First-principles data

HfVN2 (space group P4/mmm), spins ferromagnetic
functional: DFT-PBEsol
total magnetic moment per atom: 0.2 μB/atom

Ni2PdCo (space group I4/mmm)
functional: WC
total magnetic moment per atom: 0.9 μB/atom

Ca2LaRuO6 (space group R-3), on the lattice of Sr2LaRuO6
functional: DFT-PBEsol
total magnetic moment per atom: 0.3 μB/atom

VSiO4 (space group I41md)
functional: AM05
total magnetic moment per atom: 0.2 μB/atom

FeCo7 (space group P4/mmm), -1% uniaxial strain along [100]
functional: vdW-DF-C09
total magnetic moment per atom: 1.7 μB/atom

CrPbSi (space group C2)
functional: DFT-PBE
total magnetic moment per atom: 0.8 μB/atom

Co2Fe3Mn3 (space group P-4m2)
functional: DFT-PBEsol
remark: doubtful
total magnetic moment per atom: 1.8 μB/atom

TiFe2SrO6 (space group P4/mmm)
functional: DFT (r2SCAN)
total magnetic moment per atom: 0.9 μB/atom

Cr2KAs2 (space group I4/mmm)
functional: DFT-PBE
total magnetic moment per atom: 1.0 μB/atom

HfVO4 (space group Pc), +1.5% biaxial strain in the (010) plane
functional: DFT-PBEsol
total magnetic moment per atom: 0.2 μB/atom

EuTe (europium telluride) (space group Fm-3m)
functional: r2SCAN+rVV10
total magnetic moment per atom: 3.5 μB/atom

Sn2FeNbO6 (space group P4/mmm)
functional: DFT-PBE
total magnetic moment per atom: 0.3 μB/atom

NbRuO4 (space group Cmmm)
functional: DFT-PBEsol
total magnetic moment per atom: 0.0 μB/atom

VLaSe2Te2 (space group P-6m2)
functional: PBE+D3(BJ)
total magnetic moment per atom: 0.3 μB/atom

Mn6Mg4O13 (space group I-43m)
functional: PBE+U
total magnetic moment per atom: 1.0 μB/atom

Fe2BiTiO6 (space group R3)
functional: DFT-PBE
total magnetic moment per atom: 0.0 μB/atom